Crystal	Space group	System	Method	Remark	Result
HfPd2Cu	I4/mmm	-	vdW-DF3-opt2	-	mean atomic volume 15 A^3/atom
ZrSiC2	Cm	-	r²SCAN-L	doubtful: it includes the strain energy of another functional's geometry	ΔEf -0.1 eV per atom
Mg2ZnP2	P3m1	-	GGA-PBEsol	-	mean atomic volume 18 A^3/atom
V2Sn	I4/mmm	-1% (100) biaxial strain	GGA-PBEsol	without LO-TO splitting	highest phonon wavenumber at q = 0 (without LO–TO splitting) 275 cm^-1